Computed values

Within r2SCAN, an O atom (bonded to 1 In and 2 Ga; 2.84 Å from the defect) at interstitial H (charge +1; as a hydroxyl; nearest metals Ga at 2.3 Å, In at 2.4 Å, In at 2.6 Å, Ga at 2.7 Å and In at 2.9 Å) in amorphous In-Ga oxide (In:Ga = 1:2) (remark: not checked against measurements; a learned potential made the glass; without the cell's charged background, about 0.2 eV higher per unit of positive charge; with the core hole its sign may differ) is found to have an initial-state O 1s core-level binding energy shift relative to the O average in the defect-free film of -0.45 eV and an initial-state O 1s core-level binding energy shift relative to the same atom in the defect-free structure of 0.12 eV.
Within r2SCAN, an O atom (bonded to 3 Ga; 2.72 Å from the defect) at interstitial H (charge -1; as a hydroxyl; nearest metals Ga at 2.4 Å, Ga at 2.5 Å, Ga at 2.5 Å, Ga at 2.7 Å and Ga at 2.9 Å) in amorphous Ga-Zn mixed oxide with a molar Ga-to-Zn ratio of 5:1 (remark: not checked against measurements; a learned potential made the glass; metals trap two of the electrons; includes a lasting rearrangement of the glass; without the cell's charged background, about 0.2 eV higher per unit of positive charge; with the core hole its sign may differ) is found to have an initial-state O 1s core-level binding energy shift relative to the O average in the defect-free film of 0.52 eV and an initial-state O 1s core-level binding energy shift relative to the same atom in the defect-free structure of 0.40 eV.
Within r2SCAN, an O atom (bonded to 2 Ga and 1 Zn; 2.48 Å from the defect) at an O vacancy holding two H (charge +2; as one H on metal and a hydroxyl; the missing O was bonded to 2 Ga and 1 Zn; nearest metals Ga at 1.7 Å, Zn at 2.0 Å, Ga at 2.5 Å, Zn at 2.9 Å and Ga at 3.1 Å) in amorphous Ga-Zn oxide (Ga:Zn = 2:1) (remark: not checked against measurements; a learned potential made the glass; includes a lasting rearrangement of the glass; without the cell's charged background, about 0.2 eV higher per unit of positive charge; with the core hole its sign may differ) is found to have an initial-state O 1s core-level binding energy shift relative to the O average in the defect-free film of -0.13 eV and an initial-state O 1s core-level binding energy shift relative to the same atom in the defect-free structure of 0.05 eV.
An O atom (bonded to 3 Ga; 2.66 Å from the defect) at an O vacancy (charge 0; the missing O was bonded to 2 Ga and 1 Zn; nearest metals Ga at 1.7 Å, Zn at 1.9 Å, Ga at 2.9 Å, Ga at 3.0 Å and Ga at 3.6 Å) in amorphous Ga-Zn mixed oxide with a molar Ga-to-Zn ratio of 1:1 was studied in r2SCAN (remark: not checked against measurements; a learned potential made the glass; includes a lasting rearrangement of the glass; with the core hole its sign may differ), where its initial-state O 1s core-level binding energy shift relative to the O average in the defect-free film equals 0.78 eV and its initial-state O 1s core-level binding energy shift relative to the same atom in the defect-free structure equals 0.03 eV.
An O atom (bonded to 2 In and 1 Ga; 2.84 Å from the defect) at an O vacancy (charge +2; the missing O was bonded to 2 In and 1 Ga; nearest metals In at 2.3 Å, Ga at 2.3 Å, In at 2.4 Å, Ga at 3.2 Å and In at 3.4 Å) in amorphous In-Ga mixed oxide with a molar In-to-Ga ratio of 3:1 was studied in r2SCAN (remark: not checked against measurements; a learned potential made the glass; includes a lasting rearrangement of the glass; without the cell's charged background, about 0.2 eV higher per unit of positive charge; with the core hole its sign may differ), where its initial-state O 1s core-level binding energy shift relative to the O average in the defect-free film equals -0.20 eV and its initial-state O 1s core-level binding energy shift relative to the same atom in the defect-free structure equals 0.20 eV.
An O atom (bonded to 2 Ga and 1 Zn; 3.54 Å from the defect) at interstitial H (charge +1; as a hydroxyl; nearest metals Ga at 2.5 Å, In at 2.6 Å, In at 2.8 Å, In at 2.8 Å and In at 3.1 Å) in amorphous In-Ga-Zn oxide (In:Ga:Zn = 2:3:1) was studied in r2SCAN (remark: not checked against measurements; a learned potential made the glass; without the cell's charged background, about 0.2 eV higher per unit of positive charge; with the core hole its sign may differ), where its initial-state O 1s core-level binding energy shift relative to the O average in the defect-free film equals -0.17 eV and its initial-state O 1s core-level binding energy shift relative to the same atom in the defect-free structure equals -0.07 eV.
An O atom (bonded to 2 In and 1 Ga; 3.20 Å from the defect) at interstitial H (charge -1; as H on metal; nearest metals In at 1.9 Å, In at 2.0 Å, In at 2.3 Å, Ga at 3.2 Å and In at 3.3 Å) in amorphous In-Ga mixed oxide with a molar In-to-Ga ratio of 2:1 was studied in r2SCAN (remark: not checked against measurements; a learned potential made the glass; usually not the lowest form at this charge; without the cell's charged background, about 0.2 eV higher per unit of positive charge; with the core hole its sign may differ), where its initial-state O 1s core-level binding energy shift relative to the O average in the defect-free film equals -0.30 eV and its initial-state O 1s core-level binding energy shift relative to the same atom in the defect-free structure equals -0.10 eV.